Computed values

[r2SCAN+rVV10] H2S on β-Si3N4(0001) with 6.0 Si-H and 6.0 NH per nm², molecularly adsorbed at 0.67 per nm²: shortest non-bonded adsorbate S to surface H distance = 2.74 Å, largest change in S–H bond distance upon adsorption = 0.001 Å